Zn/Rh(100), single adatom at a close-packed step / transition-state theory on RPBE with PBEsol's prefactor (remark: the same calculation in r2SCAN+rVV10 missed its lab check on barriers) / rate per path of descending the step by a hop (25 °C): 35 s⁻¹ / rate per path of descending the step by a hop (100 °C): 6100 s⁻¹ / rate per path of descending the step by a hop (250 °C): 2.2e+06 s⁻¹ / rate per path of descending the step by a hop (400 °C): 5.6e+07 s⁻¹